We ran r²SCAN + spin-orbit coupling on β-thallium perrhenate and found that its spin splitting ΔE$_{VB}$ is 0.00 meV, its spin-splitting coefficient α$_{VB}$ is 0.00 eV Å, its spin-splitting energy ΔE (CB) is 0.00 meV and its SOC-induced spin-splitting parameter α (conduction band) is 0.00 eV Å. We ran r²SCAN + spin-orbit coupling on barium cerium titanium oxide (Ba$_2$CeTiO$_6$) (No. 12) and found that its spin splitting ΔE$_{VB}$ is 0.00 meV, its spin-splitting coefficient α$_{VB}$ is 0.00 eV Å, its spin-splitting energy ΔE (CB) is 0.00 meV and its SOC-induced spin-splitting parameter α (conduction band) is 0.00 eV Å. We ran r²SCAN + spin-orbit coupling on C4H4N8 (P21/c) and found that its spin splitting ΔE$_{VB}$ is 0.00 meV, its spin-splitting coefficient α$_{VB}$ is 0.00 eV Å, its spin-splitting energy ΔE (CB) is 0.00 meV and its SOC-induced spin-splitting parameter α (conduction band) is 0.00 eV Å. We ran r²SCAN + spin-orbit coupling on C$_{10}$H$_6$Cl$_2$N$_2$S$_2$ (No. 2) and found that its spin splitting ΔE$_{VB}$ is 0.00 meV, its spin-splitting coefficient α$_{VB}$ is 0.00 eV Å, its spin-splitting energy ΔE (CB) is 0.00 meV and its SOC-induced spin-splitting parameter α (conduction band) is 0.00 eV Å. We ran r²SCAN + spin-orbit coupling on CsMg4Sb2As (P4/mmm) and found that its spin splitting ΔE$_{VB}$ is 0.00 meV, its spin-splitting coefficient α$_{VB}$ is 0.00 eV Å, its spin-splitting energy ΔE (CB) is 0.00 meV and its SOC-induced spin-splitting parameter α (conduction band) is 0.00 eV Å. When sodium gold sulfide (NaAuS) (No. 68) is calculated with r²SCAN + spin-orbit coupling, the spin splitting ΔE$_{VB}$ is 0.00 meV, the spin-splitting coefficient α$_{VB}$ is 0.00 eV Å, the spin-splitting energy ΔE (CB) is 0.00 meV and the SOC-induced spin-splitting parameter α (conduction band) is 0.00 eV Å. We ran r²SCAN + spin-orbit coupling on NaH2F3 (Pnma) and found that its spin splitting ΔE$_{VB}$ is 0.00 meV, its spin-splitting coefficient α$_{VB}$ is 0.00 eV Å, its spin-splitting energy ΔE (CB) is 0.00 meV and its SOC-induced spin-splitting parameter α (conduction band) is 0.00 eV Å. When CaMgOS (No. 29) is calculated with r²SCAN + spin-orbit coupling, the spin splitting ΔE$_{VB}$ is 0.00 meV, the spin-splitting coefficient α$_{VB}$ is 0.09 eV Å and the spin-splitting energy ΔE (CB) is 0.00 meV. We ran r²SCAN + spin-orbit coupling on NaCuThSe3 (Cmcm) and found that its spin splitting ΔE$_{VB}$ is 0.00 meV, its spin-splitting coefficient α$_{VB}$ is 0.00 eV Å, its spin-splitting energy ΔE (CB) is 0.00 meV and its SOC-induced spin-splitting parameter α (conduction band) is 0.00 eV Å. We ran r²SCAN + spin-orbit coupling on BaGe$_3$Se$_4$ (No. 6) and found that its spin splitting ΔE$_{VB}$ is 36 meV, its spin-splitting coefficient α$_{VB}$ is 0.48 eV Å, its spin-splitting energy ΔE (CB) is 9 meV and its SOC-induced spin-splitting parameter α (conduction band) is 0.36 eV Å. We ran r²SCAN + spin-orbit coupling on C$_9$H$_{10}$ClFO$_2$S (No. 2) and found that its spin splitting ΔE$_{VB}$ is 0.00 meV, its spin-splitting coefficient α$_{VB}$ is 0.00 eV Å, its spin-splitting energy ΔE (CB) is 0.00 meV and its SOC-induced spin-splitting parameter α (conduction band) is 0.00 eV Å. We ran r²SCAN + spin-orbit coupling on Ba$_2$MgC$_6$O$_6$N$_6$ (No. 148) and found that its spin splitting ΔE$_{VB}$ is 0.00 meV, its spin-splitting coefficient α$_{VB}$ is 0.00 eV Å, its spin-splitting energy ΔE (CB) is 0.00 meV and its SOC-induced spin-splitting parameter α (conduction band) is 0.00 eV Å. We ran r²SCAN + spin-orbit coupling on PbBe$_2$(PO$_4$)$_2$ (No. 14) and found that its spin splitting ΔE$_{VB}$ is 0.00 meV, its spin-splitting coefficient α$_{VB}$ is 0.00 eV Å, its spin-splitting energy ΔE (CB) is 0.00 meV and its SOC-induced spin-splitting parameter α (conduction band) is 0.00 eV Å. When calcium silver scandium selenide (CaAgScSe$_3$) (No. 63) is calculated with r²SCAN + spin-orbit coupling, the spin splitting ΔE$_{VB}$ is 0.00 meV, the spin-splitting coefficient α$_{VB}$ is 0.00 eV Å, the spin-splitting energy ΔE (CB) is 0.00 meV and the SOC-induced spin-splitting parameter α (conduction band) is 0.00 eV Å. When cesium indium arsenide (Cs$_6$InAs$_3$) (No. 11) is calculated with r²SCAN + spin-orbit coupling, the spin splitting ΔE$_{VB}$ is 0.00 meV, the spin-splitting coefficient α$_{VB}$ is 0.00 eV Å, the spin-splitting energy ΔE (CB) is 0.00 meV and the SOC-induced spin-splitting parameter α (conduction band) is 0.00 eV Å. We ran r²SCAN + spin-orbit coupling on Cd$_5$OS$_4$ (No. 119) and found that its spin splitting ΔE$_{VB}$ is 0.00 meV and its spin-splitting energy ΔE (CB) is 0.00 meV. When Ca3MgSn2 (Ibam) is calculated with r²SCAN + spin-orbit coupling, the spin splitting ΔE$_{VB}$ is 0.00 meV, the spin-splitting coefficient α$_{VB}$ is 0.00 eV Å, the spin-splitting energy ΔE (CB) is 0.00 meV and the SOC-induced spin-splitting parameter α (conduction band) is 0.00 eV Å. We ran r²SCAN + spin-orbit coupling on La$_2$MgN$_2$I$_2$ (No. 139) and found that its spin splitting ΔE$_{VB}$ is 0.00 meV, its spin-splitting coefficient α$_{VB}$ is 0.00 eV Å, its spin-splitting energy ΔE (CB) is 0.00 meV and its SOC-induced spin-splitting parameter α (conduction band) is 0.00 eV Å. When barium molybdenum nitride (BaMoN$_3$) (No. 12) is calculated with r²SCAN + spin-orbit coupling, the spin splitting ΔE$_{VB}$ is 0.00 meV, the spin-splitting coefficient α$_{VB}$ is 0.00 eV Å, the spin-splitting energy ΔE (CB) is 0.00 meV and the SOC-induced spin-splitting parameter α (conduction band) is 0.00 eV Å. When Y4Ga2O9 (P21/c) is calculated with r²SCAN + spin-orbit coupling, the spin splitting ΔE$_{VB}$ is 0.00 meV, the spin-splitting coefficient α$_{VB}$ is 0.00 eV Å, the spin-splitting energy ΔE (CB) is 0.00 meV and the SOC-induced spin-splitting parameter α (conduction band) is 0.00 eV Å. When PbAcO$_2$Br (No. 107) is calculated with r²SCAN + spin-orbit coupling, the spin splitting ΔE$_{VB}$ is 34 meV, the spin-splitting energy ΔE (CB) is 44 meV and the SOC-induced spin-splitting parameter α (conduction band) is 0.75 eV Å. When potassium indium chloride (KInCl$_3$) (No. 147) is calculated with r²SCAN + spin-orbit coupling, the spin splitting ΔE$_{VB}$ is 0.00 meV, the spin-splitting coefficient α$_{VB}$ is 0.00 eV Å, the spin-splitting energy ΔE (CB) is 0.00 meV and the SOC-induced spin-splitting parameter α (conduction band) is 0.00 eV Å. We ran r²SCAN + spin-orbit coupling on radium lead phosphide (RaPb$_2$P$_2$) (No. 166) and found that its spin splitting ΔE$_{VB}$ is 0.00 meV, its spin-splitting coefficient α$_{VB}$ is 0.00 eV Å, its spin-splitting energy ΔE (CB) is 0.00 meV and its SOC-induced spin-splitting parameter α (conduction band) is 0.00 eV Å. We ran r²SCAN + spin-orbit coupling on cesium sodium gallium fluoride (CsNa$_2$GaF$_6$) (No. 146) and found that its spin splitting ΔE$_{VB}$ is 55 meV, its spin-splitting coefficient α$_{VB}$ is 0.29 eV Å and its spin-splitting energy ΔE (CB) is 0.00 meV. We ran r²SCAN + spin-orbit coupling on Cs$_3$SnGe$_2$Cl$_9$ (No. 164) and found that its spin splitting ΔE$_{VB}$ is 0.00 meV, its spin-splitting coefficient α$_{VB}$ is 0.00 eV Å, its Δ$_{SO}$ (conduction band) is 0.32 eV, its spin-splitting energy ΔE (CB) is 0.00 meV and its SOC-induced spin-splitting parameter α (conduction band) is 0.00 eV Å. When rubidium thallium silver chloride (Rb$_3$Tl$_2$AgCl$_6$) (No. 12) is calculated with r²SCAN + spin-orbit coupling, the spin splitting ΔE$_{VB}$ is 0.00 meV, the spin-splitting coefficient α$_{VB}$ is 0.00 eV Å, the spin-splitting energy ΔE (CB) is 0.00 meV and the SOC-induced spin-splitting parameter α (conduction band) is 0.00 eV Å. When CdC$_{12}$N$_2$H$_{10}$Br$_2$ (No. 2) is calculated with r²SCAN + spin-orbit coupling, the spin splitting ΔE$_{VB}$ is 0.00 meV, the spin-splitting coefficient α$_{VB}$ is 0.00 eV Å, the spin-splitting energy ΔE (CB) is 0.00 meV and the SOC-induced spin-splitting parameter α (conduction band) is 0.00 eV Å. We ran r²SCAN + spin-orbit coupling on aluminum tantalate (No. 109) and found that its spin splitting ΔE$_{VB}$ is 0.00 meV, its spin-splitting energy ΔE (CB) is 37 meV and its SOC-induced spin-splitting parameter α (conduction band) is 0.27 eV Å. We ran r²SCAN + spin-orbit coupling on C18H14O (P-1) and found that its spin splitting ΔE$_{VB}$ is 0.00 meV, its spin-splitting coefficient α$_{VB}$ is 0.00 eV Å, its spin-splitting energy ΔE (CB) is 0.00 meV and its SOC-induced spin-splitting parameter α (conduction band) is 0.00 eV Å. When potassium silver oxide (KAgO) (No. 139) is calculated with r²SCAN + spin-orbit coupling, the spin splitting ΔE$_{VB}$ is 0.00 meV, the spin-splitting coefficient α$_{VB}$ is 0.00 eV Å, the spin-splitting energy ΔE (CB) is 0.00 meV and the SOC-induced spin-splitting parameter α (conduction band) is 0.00 eV Å. We ran r²SCAN + spin-orbit coupling on C$_{22}$H$_{15}$Cl$_2$O$_6$P (No. 1) and found that its spin splitting ΔE$_{VB}$ is 1 meV and its spin-splitting energy ΔE (CB) is 1 meV.